First-principles data

At the DFT-r2SCAN level, a Si atom occupying an In lattice site (site 1 of 7) in In7N3P3As (space group Cm) (7.14% Si) shows an electronic DOS in a window of about ±0.4 eV centered on the Fermi energy of 0.109 states/eV per atom.